HfVO4 (P-421m), spins ferromagnetic
functional: TPSS
DOS near E$_F$ (about ±0.4 eV): 0.343 states/eV per atom
spin polarisation near the Fermi level: 99.41 %
largest local magnetic moment (spin contribution): 1.008 μ_B

4H-silicon carbide (P6$_3$mc, hexagonal), +2.4% equibiaxial strain in (0001)
functional: PBE
strain perpendicular to the (0001) plane: -0.426 %

Al-Ta compound Al$_2$Ta (P6/mmm, hexagonal)
functional: SevenNet-l3i5 (machine-learned potential)
wavenumber of the lowest-lying optical phonon at the Brillouin zone centre (negative if imaginary): 139.3 cm-1

InGaSb$_2$ (indium gallium antimonide) (P3m1, trigonal)
functional: PBE
volume: 33.3 Å3/atom

BaSnHf2O6 (P4/mmm), at 5 GPa
functional: PET-OMat-S (machine-learned potential)
volume: 14.1 Å3/atom

LiInOTe (Pmm2), -0.75% biaxial strain in the (001) plane
functional: PBE
volume: 22.0 Å3/atom

MnZnPI (P3m1, trigonal)
functional: PBEsol
remark: not the ground state; doubtful: it includes the strain energy of another functional's geometry
enthalpy of formation: -0.01 eV/atom

Sn$_2$Ge$_5$C (P3m1, trigonal)
functional: GFN1-xTB (tight binding)
remark: without LO-TO splitting
ω$_{max}$(Γ): 487 cm-1